Calculated properties

a-TiO2 with an OH site density of 4.1 sites/nm², reaction O-H* + Ru(EtCp)2 → O-Ru(EtCp)* + EtCpH (Ru(EtCp)2 = bis(ethylcyclopentadienyl)ruthenium) at a full inhibitor layer of bis(dimethylamino)dimethylsilane (bound by SiMe2(NMe2)2 + H* → SiC4H12N* + C2H7N; 2.0 per nm²), less one molecule per cell,, 1.46 nm² cell, gas at 10 Pa
functional: transition-state theory on HSE06-D3(BJ)//r²SCAN+rVV10
remark: not checked against measurements; from a constrained structure, not a true saddle; one patch of a glass that a learned potential made; with estimated vibrations
log10 of the net turnover frequency in s⁻¹ at 150 °C, neglecting competing reactions: -15.0
log10 of the net turnover frequency in s⁻¹ at 250 °C, neglecting competing reactions: -11.5
log10 of the net turnover frequency in s⁻¹ at 350 °C, neglecting competing reactions: -9.1

bare Mo(110), reaction C6H17N2Si* + H2O → SiMe2(NMe2)2 + OH* at a full inhibitor layer of bis(dimethylamino)dimethylsilane (bound by SiMe2(NMe2)2 → SiC6H17N2* + ½ H2; 2.0 per nm²), 1.54 nm² cell, gas at 10 Pa
functional: transition-state theory on rev-vdW-DF2//r²SCAN+rVV10
remark: r2SCAN+rVV10 missed its lab check on layers' densities and losses; includes a rearrangement of the surface; other bonds change too; the loss may only thin the layer
log10 of the net turnover frequency in s⁻¹ at 150 °C, neglecting competing reactions: -3.2
log10 of the net turnover frequency in s⁻¹ at 250 °C, neglecting competing reactions: -2.5
log10 of the net turnover frequency in s⁻¹ at 350 °C, neglecting competing reactions: -2.0
log10 of the net turnover frequency in s⁻¹ at 450 °C, neglecting competing reactions: -1.6

a-Al2O3 with an OH site density of 7.2 sites/nm², reaction C6H6N* + H* → aniline at a full inhibitor layer of aniline (bound by aniline + OH* → C6H6N* + H2O; 4.5 per nm²), 1.11 nm² cell
functional: transition-state theory on r²SCAN+rVV10
remark: this method missed its lab check on layers' densities and losses; one patch of a glass that a learned potential made; the loss may only thin the layer; the slab has a lower form
log10 of the net turnover frequency in s⁻¹ at 150 °C, neglecting competing reactions: 0.8
log10 of the net turnover frequency in s⁻¹ at 250 °C, neglecting competing reactions: 4.2
log10 of the net turnover frequency in s⁻¹ at 350 °C, neglecting competing reactions: 6.6
log10 of the net turnover frequency in s⁻¹ at 450 °C, neglecting competing reactions: 8.2

a-SiO2 with an OH site density of 4.1 sites/nm², reaction O-[C4H12NSi]* + Zr(NMe2)4 → O-Zr(NMe2)3* + [C4H12NSi]NMe2 (Zr(NMe2)4 = tetrakis(dimethylamido)zirconium) at a full inhibitor layer of bis(dimethylamino)dimethylsilane (bound by SiMe2(NMe2)2 + H* → SiC4H12N* + C2H7N; 2.1 per nm²), less one molecule per cell,, 1.45 nm² cell, gas at 10 Pa
functional: transition-state theory on r²SCAN+rVV10
remark: not checked against measurements; one patch of a glass that a learned potential made; the reference layer relaxed to a lower form; the slab has a lower form; with estimated vibrations
log10 of the net turnover frequency in s⁻¹ at 150 °C, neglecting competing reactions: -12.8
log10 of the net turnover frequency in s⁻¹ at 250 °C, neglecting competing reactions: -11.4
log10 of the net turnover frequency in s⁻¹ at 350 °C, neglecting competing reactions: -10.4

Cu (111), bare, reaction Hf(OtBu)4 → C16H35HfO4* + H* (by C-H scission; Hf(OtBu)4 = tetrakis(tert-butoxo)hafnium) at a full inhibitor layer of acetylacetone (enol) (bound by Hacac → C5H7O2* + ½ H2; 2.7 per nm²), less one molecule per cell,, 1.48 nm² cell, gas at 10 Pa
functional: transition-state theory on rev-vdW-DF2//r²SCAN+rVV10
remark: not checked against measurements; assumes that the H is carried off; the inhibitors move aside, over an unknown barrier; with estimated vibrations
log10 of the net turnover frequency in s⁻¹ at 150 °C, neglecting competing reactions: -12.1
log10 of the net turnover frequency in s⁻¹ at 250 °C, neglecting competing reactions: -10.9
log10 of the net turnover frequency in s⁻¹ at 350 °C, neglecting competing reactions: -10.0

clean (100)-oriented TiN surface, reaction HfCp2Me2 → Hf(C5H5)Me2* + C5H5* (HfCp2Me2 = bis(cyclopentadienyl)dimethylhafnium), 1.16 nm² cell, gas at 10 Pa
functional: transition-state theory on optB88-vdW//r²SCAN+rVV10
remark: r2SCAN+rVV10 missed its lab check on sticking probabilities; the product can fall back, so it assumes a further step that takes 1 s
log10 of the net turnover frequency in s⁻¹ at 150 °C, neglecting competing reactions: -5.9
log10 of the net turnover frequency in s⁻¹ at 250 °C, neglecting competing reactions: -5.4
log10 of the net turnover frequency in s⁻¹ at 350 °C, neglecting competing reactions: -6.4
log10 of the net turnover frequency in s⁻¹ at 450 °C, neglecting competing reactions: -7.5

amorphous Si3N4 film surface with NH2 and NH site densities of 4.3 and 4.3 nm⁻², respectively, reaction N-H* + Hf(MeCp)2Me(OMe) → N-Hf(MeCp)2(OMe)* + CH4 (Hf(MeCp)2Me(OMe) = methoxo(methyl)bis(methylcyclopentadienyl)hafnium) at a full inhibitor layer of acetylacetone (enol) (bound by Hacac + NH2* → C5H7O2* + NH3; 3.4 per nm²), less one molecule per cell,, 1.16 nm² cell, gas at 10 Pa
functional: transition-state theory on r²SCAN+rVV10
remark: not checked against measurements; an unconfirmed saddle; its edge-sharing tetrahedra may be unusually reactive; one patch of a glass that a learned potential made; the separated products may be too high; the slab has a lower form; with estimated vibrations
log10 of the net turnover frequency in s⁻¹ at 150 °C, neglecting competing reactions: -21.2
log10 of the net turnover frequency in s⁻¹ at 250 °C, neglecting competing reactions: -18.1
log10 of the net turnover frequency in s⁻¹ at 350 °C, neglecting competing reactions: -15.9

Cu2O(100) with 5.6 bridging OH per nm² (a model of copper's native oxide), reaction [C5H7O2]* + Hf(NMe2)4 → NMe2* + [C5H7O2]Hf(NMe2)3* (Hf(NMe2)4 = tetrakis(dimethylamido)hafnium) at a full inhibitor layer of acetylacetone (enol) (bound by Hacac + OH* → C5H7O2* + H2O; 2.8 per nm²), 1.43 nm² cell, gas at 10 Pa
functional: transition-state theory on optB88-vdW//r²SCAN+rVV10
remark: not checked against measurements; a surface atom is drawn up, over an unknown barrier; from a constrained structure, not a true saddle; in the adsorbed product the ligand only bridges to the surface; the product can fall back, so it assumes a further step that takes 1 s; with estimated vibrations
log10 of the net turnover frequency in s⁻¹ at 150 °C, neglecting competing reactions: -18.8
log10 of the net turnover frequency in s⁻¹ at 250 °C, neglecting competing reactions: -17.1
log10 of the net turnover frequency in s⁻¹ at 350 °C, neglecting competing reactions: -17.3

amorphous MoO3 with 4.1 OH/nm² (model of the native oxide on Mo), reaction O-[C6H11]* + MoO2Cl2 → O-MoO2Cl* + [C6H11]Cl at a full inhibitor layer of 3-hexyne (bound by hexyne + H* → C6H11*; 2.7 per nm²), less one molecule per cell,, 1.46 nm² cell, gas at 10 Pa
functional: transition-state theory on optB88-vdW//r²SCAN+rVV10
remark: not checked against measurements; an unconfirmed saddle; one patch of a glass that a learned potential made; with estimated vibrations
log10 of the net turnover frequency in s⁻¹ at 250 °C, neglecting competing reactions: -14.0
log10 of the net turnover frequency in s⁻¹ at 400 °C, neglecting competing reactions: -11.1
log10 of the net turnover frequency in s⁻¹ at 550 °C, neglecting competing reactions: -9.2

clean C54-TiSi2(001) surface, reaction Ru(tmm)(CO)3 → Ru(CO)3* + tmm* (Ru(tmm)(CO)3 = tricarbonyl(trimethylenemethane)ruthenium) at a full inhibitor layer of butanethiol (bound by BuSH → C4H9S* + H*; 5.1 per nm²), 1.57 nm² cell, gas at 10 Pa
functional: transition-state theory on rev-vdW-DF2//r²SCAN+rVV10
remark: not checked against measurements; a surface atom is drawn up, over an unknown barrier; from a constrained structure, not a true saddle; its electronic state is in doubt; other bonds change too; the final products' energy is unknown; the slab has a lower form; with estimated vibrations
log10 of the net turnover frequency in s⁻¹ at 150 °C, neglecting competing reactions: -45.0
log10 of the net turnover frequency in s⁻¹ at 250 °C, neglecting competing reactions: -36.8
log10 of the net turnover frequency in s⁻¹ at 350 °C, neglecting competing reactions: -31.3

a-HfO2 with an OH site density of 6.7 sites/nm², reaction O-H* + Hf(MeCp)2Me(OMe) → O-Hf(MeCp)2Me* + MeOH (Hf(MeCp)2Me(OMe) = methoxo(methyl)bis(methylcyclopentadienyl)hafnium) at a full inhibitor layer of aniline (bound by aniline + OH* → C6H6N* + H2O; 4.2 per nm²), less one molecule per cell,, 1.19 nm² cell, gas at 10 Pa
functional: transition-state theory on ωB97M-V//r²SCAN+rVV10
remark: not checked against measurements; a surface atom is drawn up, over an unknown barrier; an unconfirmed saddle; one patch of a glass that a learned potential made; with estimated vibrations
log10 of the net turnover frequency in s⁻¹ at 150 °C, neglecting competing reactions: -17.1
log10 of the net turnover frequency in s⁻¹ at 250 °C, neglecting competing reactions: -14.6
log10 of the net turnover frequency in s⁻¹ at 350 °C, neglecting competing reactions: -12.9

bare Ru(0001), reaction HfCp(NMe2)3 → Hf(C5H5)(NMe2)2* + NMe2* (HfCp(NMe2)3 = (cyclopentadienyl)tris(dimethylamido)hafnium) at a full inhibitor layer of pivalic acid (bound by tBuCOOH → C5H9O2* + ½ H2; 3.8 per nm²), 1.57 nm² cell, gas at 10 Pa
functional: transition-state theory on optB88-vdW//r²SCAN+rVV10
remark: not checked against measurements; from a constrained structure, not a true saddle; the final products' energy is unknown; the inhibitors move aside, over an unknown barrier; with estimated vibrations
log10 of the net turnover frequency in s⁻¹ at 150 °C, neglecting competing reactions: -56.2
log10 of the net turnover frequency in s⁻¹ at 250 °C, neglecting competing reactions: -46.8
log10 of the net turnover frequency in s⁻¹ at 350 °C, neglecting competing reactions: -40.4

bare W(110), reaction SiMe3(NEt2) → SiMe3* + NEt2* (SiMe3(NEt2) = (diethylamino)trimethylsilane), 1.13 nm² cell, gas at 10 Pa
functional: transition-state theory on rev-vdW-DF2//r²SCAN+rVV10
remark: this method missed its lab check on sticking probabilities; with estimated vibrations
log10 of the net turnover frequency in s⁻¹ at 150 °C, neglecting competing reactions: -1.3
log10 of the net turnover frequency in s⁻¹ at 250 °C, neglecting competing reactions: -1.9
log10 of the net turnover frequency in s⁻¹ at 350 °C, neglecting competing reactions: -2.3
log10 of the net turnover frequency in s⁻¹ at 450 °C, neglecting competing reactions: -2.5

hydroxylated m-ZrO2(-111) with 4.5 × 10¹⁴ bridging OH/cm², reaction MoCl5 → MoCl4* + Cl* at a full inhibitor layer of (dimethylamino)trimethylsilane (bound by SiMe3(NMe2) + H* → SiC3H9* + C2H7N; 3.0 per nm²), 1.33 nm² cell, gas at 10 Pa
functional: transition-state theory on optB88-vdW//r²SCAN+rVV10
remark: not checked against measurements; from a constrained structure, not a true saddle; in the adsorbed product the ligand only bridges to the surface; the product can fall back, so it assumes a further step that takes 1 s; the top may be a constrained point on the way into the layer; with estimated vibrations
log10 of the net turnover frequency in s⁻¹ at 250 °C, neglecting competing reactions: -14.5
log10 of the net turnover frequency in s⁻¹ at 400 °C, neglecting competing reactions: -14.4
log10 of the net turnover frequency in s⁻¹ at 550 °C, neglecting competing reactions: -14.3